crystal	symmetry	functional	remark	highest Γ-point phonon frequency [cm-1]
Ag2MgS4Sn	P-42m	PET-OMat-S (machine-learned potential)	without LO-TO splitting	324
RbNaCdF6	P312	HSE06	doubtful: a missing or small moment may come from starting with too little spin, or none; without LO-TO splitting	451